Computed values

## F₆Pb₂Zn [I4/mmm, tetragonal], at 7.5 GPa
r²SCAN+rVV10 results
computed direct band gap: 4.912 eV

## CsF₂Rb [P4/mmm, tetragonal]
PBEsol results
computed direct band gap: 5.251 eV

## TiWO5 [Pm], on the lattice of HfWO5
HSEsol results
computed direct band gap: 2.439 eV

## O₆PbPt₂Sr [P-6m2, hexagonal]
LAK results
computed direct band gap: 1.859 eV

## AlB₃N₄ [Pmm2, orthorhombic], at 4.5 GPa
HSE06@PBE results
computed direct band gap: 4.337 eV

## wurtzite gallium arsenide
RPBE+D3 results
computed direct band gap: 0.356 eV
observed: GaAs (zincblende, F-43m): band gap 1.43 eV

## W2TeO9 [Cmmm], +4.5% shear strain between [100] and [001]
HSE06@PBE results
computed direct band gap: 3.057 eV

## GaInO₃ [R-3, rhombohedral], -1.6% biaxial strain in the (0001) plane
HSE06@PBE results
computed direct band gap: 3.567 eV
observed: unstrained GaInO3 (β-Ga2O3 type, C2/m): band gap 3.3 eV (approximate)